Within ωB97M-V/SMD//B3LYP-D4, the first transition state in the aqueous oxidation of the Si-C bond of Si(OSiH3)2(OH)-CH3 (a cluster model of a low-k organosilicate) by H2O2 with F⁻ (3 further explicit waters, etchant at 1 mol/L, its parts already together, multistep oxidation; at this point: Si-O forms and H transfer) is found to have a Si-C Wiberg bond order (bond to the leaving group) of 0.79, an intrinsic atomic orbital charge on the central Si of 1.77 e, an intrinsic atomic orbital charge on the leaving C of -0.92 e and a Si-O Wiberg bond order (forming bond) of 0.31. Within ωB97M-V/SMD//B3LYP-D4, the second saddle point for aqueous scission of the Si-C bond in Si(OH)3-CH3 by the HF2⁻ anion (low-k SiCOH cluster model) (1 further explicit water, etchant at 1 mol/L, associative path; at this point: Si-C breaks and H transfer) is found to have a Si-C Wiberg bond order (bond to the leaving group) of 0.36, an intrinsic atomic orbital charge on the central Si of 1.88 e and an intrinsic atomic orbital charge on the leaving C of -0.95 e.